First-principles data

* Cl segregated at the Σ9 (114)[1-10] symmetric tilt grain boundary in bcc Mo, solute replacing Mo at 1.5 Å from the GB plane, coverage of 1 atom per 0.84 nm²: DFT (r2SCAN) (remark: this method missed its lab check; the solute relaxes over 1 Å off that site) segregation energy from a substitutional site in bulk Mo (negative if bound) -2.03 eV